According to r2SCAN molecular dynamics, a lattice As atom given an initial recoil energy in cubic AlAs (aluminum arsenide) [F-43m, cubic] (one simulation of a primary knock-on atom with 4 bonds to aluminum, 0 K cell of 144 atoms, launched with 14.3 eV roughly 3° off [111] and 68° from head-on toward a bonded neighbor, launch line passing 2.1 Å from the aluminum atom 4.2 Å ahead) has a distance of the struck atom from its site (at 6.73 fs) of 0.41 Å, a distance of the struck atom from its site (at 8.63 fs) of 0.52 Å, a distance of the struck atom from its site (at 12.48 fs) of 0.74 Å, a distance of the struck atom from its site (at 18.46 fs) of 1.08 Å, a distance of the struck atom from its site (at 26.83 fs) of 1.52 Å and a distance of the struck atom from its site (at 41.07 fs) of 2.19 Å.
According to r2SCAN molecular dynamics, a lattice W atom given an initial recoil energy in WSe2 (tungsten selenide) (2H structure, 6-fold Se coordination, 150 atoms per simulation cell, 0 K, r2SCAN+rVV10 lattice, initial velocity ≈3° from [0001] and 48° from one of the atom's outgoing bond vectors, along a line missing the Se 4.9 Å ahead by 0.2 Å, single 17.2 eV recoil event) has a distance of the struck atom from its site (at 97.23 fs) of 2.05 Å, a distance of the struck atom from its site (at 141.22 fs) of 2.64 Å, a distance of the struck atom from its site (at 211.38 fs) of 2.97 Å, a distance of the struck atom from its site (at 316.38 fs) of 2.60 Å and a distance of the struck atom from its site (at 473.88 fs) of 2.36 Å.
At the r2SCAN molecular dynamics level, a lattice Si atom given an initial recoil energy in SiO2 (α-quartz type, PKA coordinated by 4 O, 180-atom supercell, 0 K, recoil direction [-0.41 0.18 0.24 -1], 51° from the direction to a bonded neighbor, impact parameter 1.2 Å with the O atom 1.1 Å ahead, PKA energy 32.6 eV, single trajectory) shows a distance of the struck atom from its site (at 37.91 fs) of 3.28 Å, a distance of the struck atom from its site (at 56.02 fs) of 3.62 Å, a distance of the struck atom from its site (at 84.11 fs) of 3.34 Å, a distance of the struck atom from its site (at 124.62 fs) of 2.87 Å, a distance of the struck atom from its site (at 184.76 fs) of 2.77 Å and a distance of the struck atom from its site (at 275.79 fs) of 2.78 Å.
According to r2SCAN molecular dynamics, a lattice In atom given an initial recoil energy in ordered In0.5Ga0.5As (CuAu-ordered zinc blende, PKA bonded to 4 As, 144-atom supercell, 0 K, recoil along [-0.52 -0.3 1], 24° from the nearest bond direction, impact parameter 1.1 Å to the As atom 2.4 Å ahead, single trajectory at E_PKA = 17.2 eV) has a distance of the struck atom from its site (at 835.49 fs) of 0.90 Å.
At the r2SCAN molecular dynamics level, a recoiling C atom in SiC [P63mc] (4H polytype, on one of the polytype's inequivalent sites, bonded to 4 Si, 192-atom cell at 0 K, kicked along [0.01 0.04 -0.05 1], 69° from pointing at a bonded neighbour, on a line that passes 0.1 Å from the Si atom 3.1 Å ahead, one trajectory after a recoil of 67.5 eV) shows a distance of the struck atom from its site (at 2.4 fs) of 0.78 Å, a distance of the struck atom from its site (at 3.44 fs) of 1.11 Å, a distance of the struck atom from its site (at 4.86 fs) of 1.55 Å, a distance of the struck atom from its site (at 7.12 fs) of 2.14 Å, a distance of the struck atom from its site (at 10.87 fs) of 2.13 Å and a distance of the struck atom from its site (at 16.29 fs) of 1.53 Å.